Calculations on a surface O atom (bonded to Si, and to Mo of the adsorbate; 0.3 Å below the adsorbate-free surface's top heavy atom) beside the adsorbed product of the step O-MoCl4* + AlMe3 → O-MoMeCl3* + AlMe2Cl (earlier: MoCl5 binds at O-H and loses Cl as HCl) on α-cristobalite SiO2(101) with 4.9 single silanols per nm² (coverage 0.61 per nm²) with r2SCAN+rVV10 (remark: the product may have lower forms) yield an interatomic distance between bonded O and Si atoms of 1.67 Å and an O(surface)-Mo(adsorbate) bond distance of 1.80 Å.